DFT-r2SCAN predicts that Sc4Se3STe2 in C2 (+1% biaxial strain in the (010) plane) has a low-frequency dielectric constant of 21.3.
mBEEF gives W2IrRh in Pmm2 a ΔH_f of -0.27 eV/atom.